Computed values

Q: What does PBEsol give for Ge5SSe3Te in R3m (+1% biaxial strain in the (0001) plane, other dimensions held)?
A: The lowest optical phonon frequency at Γ (imaginary shown as negative) is 38.76 1/cm.